{"compound": "CdB2O4", "space_group": "#82", "method": "hybrid DFT (HSE06)", "V/N [Å3/atom]": 9}
{"compound": "AgAl16O24", "space_group": "#12", "method": "DFT (r2SCAN)", "E_form [eV/atom]": -3.1}
{"compound": "Ni2SnGe", "space_group": "Pmmn", "method": "DFT (r2SCAN)", "net magnetization [μ_B/atom]": 0.0}
{"compound": "Sr5O4Te", "space_group": "#65", "method": "DFT (r2SCAN)", "optical dielectric constant calculated with r2SCAN": 3.95}
{"compound": "CeZnZr3N6", "space_group": "#36", "system": "neutral N vacancy (VN), N-rich", "method": "DFT (r2SCAN)", "formation enthalpy [eV]": 1.6}
{"compound": "Hf3InN", "space_group": "#221", "method": "DFT (r2SCAN)", "net magnetization [μ_B/atom]": 0.0}
{"compound": "Cs2TaF7", "space_group": "#1", "method": "DFT (r2SCAN)", "net magnetization [μ_B/atom]": 0.0}
{"compound": "Cs2GaPaSe5", "space_group": "#12", "method": "r2SCAN+rVV10", "V/N [Å3/atom]": 35}
{"compound": "LiSn2O3(OH)3", "space_group": "#8", "method": "hybrid DFT (HSE06)", "computed E_gap [eV]": 4.9}
{"compound": "NiAs-type TiAs", "space_group": "P63/mmc", "system": "(10-11) surface", "method": "DFT (r2SCAN)", "work function [eV]": 3.2}
{"compound": "AgMg2AlTe4", "space_group": "#82", "method": "DFT (r2SCAN)", "V/N [Å3/atom]": 32}
{"compound": "rock salt MgSe", "method": "hybrid DFT (HSE06)", "valence band complexity factor N_v*K* from HSE06": 2.1, "smallest eigenvalue of the HSE06 hole effective mass tensor [m₀]": 0.89, "m_h* in the heaviest direction (HSE06) [m₀]": 0.89, "min[E_VB1(k) − E_VB2(k)] for the top two valence bands near the VBM (HSE06) [eV]": 0.00, "assured valence-band Fermi surface complexity factor N_v*K* from HSE06": 2.1, "assured HSE06 hole DOS effective mass [m₀]": 1.47}
{"compound": "Cu2ZnGeTeS3", "space_group": "Cm", "system": "(010) surface", "method": "the study of adsorption in HSE06+D4 (starting from r2SCAN's structures)", "remark": "at this coverage", "HSE06+D4 adsorption energy of hydrogen [eV]": 0.80}
{"compound": "Hg5In2Te8", "space_group": "I-4m2", "method": "r2SCAN+rVV10", "compression modulus [GPa]": 34}
{"compound": "HfTi2Os", "space_group": "#225", "method": "DFT (r2SCAN)", "net magnetization [μ_B/atom]": 0.6}
{"compound": "Pa3Pt", "space_group": "#62", "method": "DFT (r2SCAN)", "E_form [eV/atom]": -0.4}